Compound	Space group	Functional	Remark	Formation energy [eV per atom]
monoclinic Ba1 In2 O4	P21/m, no. 11	HSE06	-	-1.96
tetragonal Al2 La1 Pt2	P4/mmm, no. 123	r²SCAN	-	-1.12
hexagonal Al1 Pd1 Ti1	P-62m, no. 189	PBEsol	-	-0.66
orthorhombic Cs3 F1 H2	Immm, no. 71	r2SCAN+D3(BJ)	-	-1.16
orthorhombic In3 Nb5	Cmmm, no. 65	PET-MAD-S 1.6 (machine-learned potential)	-	-0.04
tetragonal Co1 Mn1 Rh1 Ta1	I-4m2, no. 119	PBEsol	-	-0.23
orthorhombic Li1 Zr3	Pmmn, no. 59	SCAN	doubtful: it includes the strain energy of another functional's geometry	0.23
GaB2N2P	P3m1	LDA	-	-0.36